Calculated properties

## Ga₃AlP₄ in P-4m2, +0.75% (001) biaxial strain
HSE06 results
calculated lowest direct bandgap: 2.212 eV

## ZrSSe in P2₁/m, -0.75% (100) biaxial strain
HSE06+D3 results
calculated lowest direct bandgap: 1.475 eV
total energy per atom referenced to zero strain: 1.370 meV atom⁻¹
average in-plane normal stress (+ tensile, − compressive): -1.118 GPa